formula	system	theory	shortest bond from adsorbate Al to surface Ru [Å]	shortest bond from adsorbate N to surface Ru [Å]	shortest bond from adsorbate C to surface Ru [Å]	longest Al-C bond length within the adsorbate [Å]	Al-N bond length within the adsorbate [Å]	longest C-N bond length within the adsorbate [Å]
Al(Me-amd)(CH3) adsorbed on Ru(0001)	Me-amd: N,N'-dimethylacetamidinate	rev-vdW-DF2	2.56	2.13	2.21	2.54	1.96	1.48